Calculated properties

crystal, space group, theory, remark, top zone-centre optical mode [cm⁻¹]
K₂Li₂SnTe₄, C222, PET-OMat-S+D3(BJ) (machine-learned potential), without LO-TO splitting, 345
ordered Ba₀.₅Ca₀.₅ZnSn, P-3m1, HSE06, without LO-TO splitting, 185
ScAl₂N₃, I-4m2, r2SCAN, without LO-TO splitting, 764
MgCdZn3O5, Imm2, r2SCAN, without LO-TO splitting, 604